Computed values

## EuMn2P2 [P-3m1, no. 164]
SOGGA results
atomic volume: 16 Å³/atom

## CsHSe [P21/m]
AM05 results
atomic volume: 35 Å³/atom

## TiB3 [C2/m]
HSE06 results
atomic volume: 8 Å³/atom

## TaP [I4_1md, no. 109], ε_[110] = -0.8%, uniaxial
r²SCAN results
atomic volume: 16 Å³/atom

## Sc6Sn2C [P-3m1, no. 164]
PBEsol results
atomic volume: 20 Å³/atom

## Ag2Cu3Al3 [R32, no. 155]
r²SCAN+SOC results
atomic volume: 14 Å³/atom

## In4PSb3 [R3m, no. 160], -1.5% equibiaxial strain in (0001)
PBEsol results
atomic volume: 32 Å³/atom

## AlSiAs [Cm]
r²SCAN+D3(BJ) results
atomic volume: 22 Å³/atom

## YAu5As [P4/mmm, no. 123]
r²SCAN results
atomic volume: 20 Å³/atom

## Pd2Te [P6_3/mmc, no. 194]
PET-OMat-S (machine-learned potential) results
atomic volume: 20 Å³/atom

## CoPt4Zn [P4/mmm, no. 123]
MACE-MPA-0 (machine-learned potential) results
atomic volume: 15 Å³/atom

## WCo3In2 [P4/mmm]
AM05 results
atomic volume: 14 Å³/atom